1. ScTe (space group P63/mmc), In substituting for Sc, 1 in 16: OFR2 (remark: doubtful: it includes the strain energy of another functional's geometry) substitution energy E_sub 2.13 eV